wurtzite AlN (P63mc), Hf on Al's site next to Si on Al's site
functional: PBE0
remark: the host may rearrange around Hf_Al–Si_Al(-2)
transition level above valence band (-1/-2): 5.80 eV

Zn2SnSiP4 (I-4), P vacancy
functional: r2SCAN with HSE06 band edges
transition level above valence band (+1/0): 0.86 eV
transition level below conduction band (+1/0): 1.09 eV
transition level above valence band (0/-1): 1.35 eV
transition level below conduction band (0/-1): 0.59 eV